crystal & space group & method & clamped-ion bulk modulus under uniform strain [GPa] \\
\hline
Ta5N6 & P63/mcm & DFT (r2SCAN) & 341 \\